Within r²SCAN+rVV10, antimony-121 Mössbauer spectra of SrPdSnSb (Cmcm) is found to have a δ(Sb) relative to InSb of -0.48 mm/s, an eQV_zz(Sb) of -11.91 mm/s, a Vzz at the Sb nucleus of 27.2 ×10²¹ V/m² and a quadrupole asymmetry parameter for antimony of 0.84.
Within DFT-r2SCAN, Ca₂AgZn₃ (Fmmm) is found to have a small-sphere absorption in water over the 400–700 nm range of 23 μm²/μm³ and a small-sphere absorption in water over the 700–1350 nm range of 5.4 μm²/μm³.